Computed values

Task: estimate the HSE06 ΔSCF on r2SCAN+rVV10 geometries result for an F atom (in FN; bonded to N) of reacted NF3 (split into FN (on O) and 2 × F (on Hf)) on hydroxylated monoclinic HfO2(-111), with 2.3 terminal OH and 2.3 bridging OH per nm² (coverage 0.76 per nm²) (remark: not checked against measurements; other products may be lower; less sure, as electrons probably drifted into a level that the hole pulls down).
Answer: F 1s binding energy minus that of F bonded to N in gaseous NF₃ -3.98 eV

Q: What does HSE give for a Re-for-Ga substitution (ReGa) in monoclinic InGaZnO₄ in P2/m (ordered-cation model, ground-state structure for each q) (remark: the supercell may bias an open shell's anisotropy; not checked against measurements)?
A: The linear strain dependence of the formation energy under in-plane biaxial tension on (001), defect charge +3, Fermi level pinned at the valence band edge is 73 meV/% and the ∂E_form/∂ε for [100] uniaxial loading with free lateral relaxation, tensile strain positive, charge +3, Fermi energy at the VBM is 0 meV/%.